[HSE06] wurtzite GaN (space group P63mc), Ru on Ga's site, net spin 0 μB at charge +1 and 1 μB at charge 0 (remark: such barriers missed their lab check, and real ones can be far lower): Marcus capture barrier (electron capture at charge +1) = 0.01 eV, classical capture barrier from the configuration-coordinate curves (hole capture at charge 0) = 1.33 eV, Marcus capture barrier (hole capture at charge 0) = 1.20 eV